Computed values

Crystal & Symmetry & System & Functional & Remark & Result \\
\hline
Ba2Cd2Sb3 & No. 12 & - & PBEsol & - & density of states within about 0.4 eV of the Fermi energy 0.082 states/eV per atom \\
Zr6NO & No. 163 & - & PBEsol & - & density of states within about 0.4 eV of the Fermi energy 0.712 states/eV per atom \\
Mg2FeRh4Ge & P4/mmm & neutral Mg vacancy (site 2 of 2), 32-atom cell, from the pure elements & PBEsol & - & defect formation enthalpy ΔH_f 2.6 eV \\
Sc6Rh5Ge & No. 71 & - & HSE06 & doubtful: it includes the strain energy of another functional's geometry & formation enthalpy -1.1 eV per atom \\
NbPd2 & - & (110)-oriented slab, thickness ≈ 9 Å, Ti substituted for the outermost Nb & HSE06 & - & density of states within about 0.2 eV of the Fermi energy 0.418 states/eV per atom \\
HfTiSi & Pnma & - & r2SCAN & - & density of states within about 0.4 eV of the Fermi energy 0.845 states/eV per atom \\
TaCo & No. 63 & - & AM05 & - & computed bandgap 0.0 eV \\
CuGa2AsSe2 & I-4m2 & Bi substituting for Se, 1 in 10 & AM05 & doubtful: it includes the strain energy of another functional's geometry & substitutional energy 1.8 eV \\
TiNiGe & No. 189 & Zn incorporated on the Ni sublattice (ZnNi), 16.7% Zn substitution & HSE06 & doubtful: the average over energy may be far from the value at the Fermi level itself, and can even change the other way & density of states within about 0.4 eV of the Fermi energy 0.384 states/eV per atom \\
VMnFeAl & F-43m & (110) surface, 4.0 Å film & vdW-DF2 & doubtful: it includes the strain energy of another functional's geometry & γ_surf 1.8 J m-2 \\
Sr2CaCu2 & No. 127 & Y incorporated on the Ca sublattice (YCa), substituted fraction x = 1/6 & HSE06 & - & density of states within about 0.4 eV of the Fermi energy 0.567 states/eV per atom \\
Nb2AlC MAX phase & - & Sb incorporated on the Nb sublattice (SbNb), substituted fraction x = 1/16 & PET-OMat-S (machine-learned potential) & - & substitutional energy 4.3 eV \\
Ta4WRu & P4/mmm & (110) surface, 4.5 Å film & PBEsol & - & work function 4.5 eV \\
BiSbTe3 & No. 31 & ultrathin sheet, thickness of 2 layers & r2SCAN+D4 & - & electron band mass 0.15 m0 \\
Ga4Al3As7 & No. 146 & neutral Al interstitial (Al_i), 42-atom supercell, referenced to the pure elements & r2SCAN+SOC & doubtful: it includes the strain energy of another functional's geometry & defect formation enthalpy ΔH_f 3.8 eV \\
W2MoVO8 & Cmm2 & (010) surface, 10.2 Å film & r2SCAN & - & γ_surf 1.4 J m-2 \\
CrF5 & No. 57 & Cl incorporated on the F sublattice (ClF) (site 3 of 4), substituted fraction x = 1/20 & rVV10 & - & total spin magnetic moment of the cell 4 μ_B; highest spin magnetic moment among all atomic sites 0.860 μ_B \\
(11-20) Rh2Au3Zn4 surface & No. 164 & 8.6 Å thick layer & r2SCAN & - & γ_surf 1.4 J m-2 \\
Cr4SnS8 & F-43m & (001) surface, 5.0 Å film & MACE-MPA-0 (machine-learned potential) & - & γ_surf 0.3 J m-2 \\
ZrTiPd & No. 107 & Sc incorporated on the Ti sublattice (ScTi), substituted fraction x = 1/9 & PET-OMat-S (machine-learned potential) & - & substitutional energy 0.0 eV \\
(010) In2AlNP2 surface & No. 44 & 5.9 Å thick layer & SevenNet-0 (machine-learned potential) & - & γ_surf 0.6 J m-2 \\
Re3As7 & No. 229 & Sb incorporated on the As sublattice (SbAs) (next to 1 As and 3 Re), substituted fraction x = 1/28 & PBEsol & - & density of states within about 0.4 eV of the Fermi energy 0.469 states/eV per atom \\
KClF6 & No. 148 & Se incorporated on the Cl sublattice (SeCl), substituted fraction x = 1/4 & SevenNet-0 (machine-learned potential) & - & substitutional energy -7.0 eV \\
SrRhAs & No. 194 & - & r2SCAN & - & formation enthalpy -0.9 eV per atom \\
VW4O12 & No. 139 & - & r2SCAN & - & density of states within about 0.4 eV of the Fermi energy 0.293 states/eV per atom; spin polarization near the Fermi level 27.31 %; highest spin magnetic moment among all atomic sites 2.104 μ_B \\
MoVSe2Te2 & No. 6 & ultrathin sheet, thickness of 2 layers & v2-sregTM & doubtful & work function 5.3 eV \\
(0001) MgPd4Sn2 surface & No. 166 & 14.5 Å thick layer & r2SCAN+SOC & - & computed bandgap 0.0 eV \\
Ti3Cu4 & No. 139 & Sc incorporated on the Ti sublattice (ScTi) (10-fold site), substituted fraction x = 1/15 & r2SCAN & - & unit cell dimension a 3.126 Å; c-axis length 19.82 Å; ⟨d⟩ from the doped site to its 10 NNs 2.678 Å; ΔV/V (per-atom volumes) 0.989 % \\
Ru5Pt3 & Cmm2 & neutral Ru vacancy (next to 4 Pt and 8 Ru), 32-atom cell, Ru-rich & r2SCAN+SOC & doubtful: it includes the strain energy of another functional's geometry & defect formation enthalpy ΔH_f 1.4 eV \\
MgF2 & - & (110)-oriented slab, thickness ≈ 10 Å, Cl substituted for the outermost F & PBEsol & - & average nearest-neighbor distance ⟨d_NN⟩ 2.024 Å; geometric thickness (center to center of the outermost atoms) 10.32 Å; nearest-neighbour distance from a substitution site to the rest of the slab 2.342 Å \\
ordered Sc3AsSe0.5S0.5 & No. 6 & - & AM05 & - & density of states within about 0.4 eV of the Fermi energy 0.733 states/eV per atom \\
Zr5C3Sn2 & No. 12 & N incorporated on the C sublattice (NC) (site 2 of 2), substituted fraction x = 1/9 & r2SCAN & - & unit cell dimension a 5.833 Å; length of lattice vector b 3.367 Å; c-axis length 17.40 Å; ⟨d⟩ from the doped site to its 6 NNs 2.326 Å; ΔV/V (per-atom volumes) -0.626 % \\